MACE-MPA-0 (machine-learned potential) predicts that trigonal Nb<sub>3</sub>W<sub>2</sub>Mo<sub>4</sub> (space group #164) has a V/N of 16.5 A^3/atom.